Calculated properties

Formula  Symmetry  Method  Remark  Result
Fm-3m Co2FeAl(110) on Pm-3m MgPd(110)  -  r2SCAN+rVV10  -  work of separation 3.10 J/m²; shortest interatomic distance across the interface 2.54 Å; work function of Co2FeAl minus that of MgPd 0.686 eV
Pr2O2S(0001) [P-3m1] grown on MgO(100) [Fm-3m]  -  r2SCAN+rVV10  -  work of separation 0.714 J/m²; shortest interatomic distance across the interface 2.15 Å; interface dipole barrier 0.134 eV
alpha-RbN3  -  r²SCAN  -  r2SCAN electronic dielectric constant 2.51
Au(111) [Fm-3m] grown on OsP2(001) [Pnnm]  -  r2SCAN+rVV10  this method failed a lab check: work of separation  work of separation 2.43 J/m²
SrTe(100) [Fm-3m] on Si(111) [Fd-3m]  -  r2SCAN+rVV10 with HSE06 band edges  -  valence band step from Si to SrTe -1.25 eV; conduction band step from Si to SrTe -0.168 eV
IrAs3(100) [Im-3] on InP(100) [F-43m], lattice match 2  -  r2SCAN+rVV10 with HSE06 band edges  -  valence band step from InP to IrAs3 1.47 eV; conduction band step from InP to IrAs3 0.820 eV
InTe(100) [Fm-3m]/Al2O3(100) [C2/m] Schottky contact  -  r2SCAN+rVV10 with HSE06 band edges  this method failed a lab check: a barrier's change between two metals on one substrate  barrier height Φ_Bn 3.21 eV; barrier height Φ_Bp 3.43 eV
Zr4TiN5  I4/m  r²SCAN  -  cell volume per atom 11.6 Å3/atom
Bi4Ge3O12(100) [I-43d] on CdSe(11-20) [P6_3mc]  -  r2SCAN+rVV10 with HSE06 band edges  -  valence band step from CdSe to Bi4Ge3O12 -1.78 eV; conduction band step from CdSe to Bi4Ge3O12 1.34 eV
In2Se3-tet/PtTe2 bilayer  -  HSE06 with r2SCAN's spin-orbit shift  -  theoretical bandgap of PtTe2 0.646 eV; theoretical bandgap of In2Se3-tet 1.50 eV
cubic Ni3FeS4  P-43m  r²SCAN  -  ΔH_f -0.46 eV per atom
Ag/GaSb(100) interface  -  r²SCAN  -  γ_int 0.653 J/m²
PtCoO2(01-12) [R-3m] grown on BaTiO3(010) [Amm2]  -  r2SCAN+rVV10  -  shortest interatomic distance across the interface 1.88 Å; interface dipole barrier 1.27 eV
Fd-3m Ge(100) on P21/m ZrSe3(001)  -  r2SCAN+rVV10  -  work of separation 0.582 J/m²; shortest interatomic distance across the interface 2.45 Å; interface dipole barrier -0.329 eV
CdSe(110) [F-43m] on BaSnO3(110) [Pm-3m], lattice match 4  -  r2SCAN+rVV10 with HSE06 band edges  -  valence band step from BaSnO3 to CdSe 1.27 eV; conduction band step from BaSnO3 to CdSe 0.0806 eV
I-42d CuAlTe2(110) on Fm-3m MgS(100)  -  r2SCAN+rVV10  -  work of separation 0.251 J/m²; shortest interatomic distance across the interface 2.39 Å; interface dipole barrier 1.29 eV
Au(001) in contact with TiC(110)  -  r2SCAN+rVV10  -  interfacial spacing d 1.99 Å
cubic La  Im-3m  r2SCAN+rVV10  -  ΔH_f 0.11 eV per atom
ZnSe(110) [F-43m] grown on La2Zr2O7(110) [Fd-3m]  -  r2SCAN+rVV10  -  work of separation 0.711 J/m²; shortest interatomic distance across the interface 1.96 Å; interface dipole barrier 1.59 eV
Fm-3m Na2Se(110) on Ia-3 AgSbF6(110)  -  r2SCAN+rVV10 with HSE06 band edges  -  valence band step from AgSbF6 to Na2Se 2.09 eV; conduction band step from AgSbF6 to Na2Se 1.70 eV
KNiF3(100) [Pm-3m] grown on BaSnO3(100) [Pm-3m]  -  r2SCAN+rVV10  -  work of separation 2.36 J/m²; shortest interatomic distance across the interface 1.94 Å; interface dipole barrier 1.57 eV
TlCl(110) [Pm-3m] on HfSiO4(101) [I4_1/amd]  -  r2SCAN+rVV10 with HSE06 band edges  -  valence band step from HfSiO4 to TlCl 1.30 eV; conduction band step from HfSiO4 to TlCl -3.73 eV
BaCeO3(010) [Pnma] grown on PbTe(100) [Fm-3m]  -  r2SCAN+rVV10  -  work of separation 0.754 J/m²; shortest interatomic distance across the interface 2.33 Å; interface dipole barrier -1.73 eV
Zr(10-10) [P6_3/mmc] grown on CsN3(101) [I4/mcm]  -  r2SCAN+rVV10  this method failed a lab check: work of separation  work of separation 2.41 J/m²